According to r2SCAN meta-GGA, Rb2Na9LiO6 in #6 has a volume of 14.8 Å3/atom.